{"formula": "FrScSe2", "sg": "R-3m, #166", "xc": "r²SCAN", "effective mass of electrons [mₑ]": 0.55}
{"formula": "FeGaLa2O6", "sg": "R-3, #148", "xc": "r²SCAN", "remark": "not the ground state; doubtful", "effective mass of electrons [mₑ]": 3.77}
{"formula": "CdO4Zn3", "sg": "R3m, #160", "xc": "TASK", "effective mass of electrons [mₑ]": 0.22}
{"formula": "CdHgZn4Se2Te4", "sg": "C2", "xc": "r²SCAN", "effective mass of electrons [mₑ]": 0.09}
{"formula": "AlC2Ga3O2", "sg": "Fmm2, #42", "xc": "GGA-PBEsol", "effective mass of electrons [mₑ]": 0.20}
{"formula": "In4AlSb5", "sg": "I-4m2", "xc": "r²SCAN", "effective mass of electrons [mₑ]": 0.03}
{"formula": "Cs2SrS2O8", "sg": "R-3m", "xc": "mBJ", "remark": "doubtful", "effective mass of electrons [mₑ]": 0.53}
{"formula": "BaNa2P2", "sg": "I4/mmm, #139", "xc": "r²SCAN", "effective mass of electrons [mₑ]": 0.42}
{"formula": "GaS4ScSr", "sg": "P4/nbm, #125", "xc": "r²SCAN+D3(BJ)-ATM+SOC", "effective mass of electrons [mₑ]": 0.35}
{"formula": "K2Mg3Na2P4Zn", "sg": "Fmm2, #42", "xc": "HSE", "effective mass of electrons [mₑ]": 0.21}
{"formula": "Mg3Al2O6", "sg": "R3m", "xc": "r²SCAN+D3(BJ)-ATM", "effective mass of electrons [mₑ]": 0.37}
{"formula": "Ra3S4Sr", "sg": "Cmmm, #65", "xc": "GGA-PBEsol", "remark": "doubtful", "effective mass of electrons [mₑ]": 0.45}
{"formula": "KAlSiO4", "sg": "I-4", "xc": "GGA-PBEsol", "effective mass of electrons [mₑ]": 0.50}
{"formula": "AsBrSe", "sg": "P3m1, #156", "xc": "HLE16", "effective mass of electrons [mₑ]": 0.48}
{"formula": "I2NbO", "sg": "C2/m, #12", "xc": "r²SCAN+rVV10", "remark": "doubtful", "effective mass of electrons [mₑ]": 0.51}
{"formula": "CsScSe2", "sg": "C2/c, #15", "xc": "r²SCAN", "effective mass of electrons [mₑ]": 1.54}
{"formula": "Al2As2Ca", "sg": "R-3m, #166", "xc": "r²SCAN", "effective mass of electrons [mₑ]": 0.34}
{"formula": "Cd6Te7Zn", "sg": "R3m, #160", "xc": "r²SCAN", "effective mass of electrons [mₑ]": 0.10}
{"formula": "AuO6ScSr2", "sg": "Fm-3m, #225", "xc": "r²SCAN", "remark": "doubtful", "effective mass of electrons [mₑ]": 0.52}
{"formula": "Mg2ScAl3O8", "sg": "Cm", "xc": "GGA-PBEsol", "effective mass of electrons [mₑ]": 1.25}
{"formula": "Cd4SSe4Zn", "sg": "Imm2, #44", "xc": "WC", "effective mass of electrons [mₑ]": 0.07}
{"formula": "BaO8Sr3Zn4", "sg": "Pm, #6", "xc": "GGA-PBEsol", "effective mass of electrons [mₑ]": 0.31}
{"formula": "InN2Sc", "sg": "Pmma, #51", "xc": "LDA", "effective mass of electrons [mₑ]": 0.25}
{"formula": "AgCuHfSe3", "sg": "Cmcm, #63", "xc": "optB88-vdW", "effective mass of electrons [mₑ]": 0.24}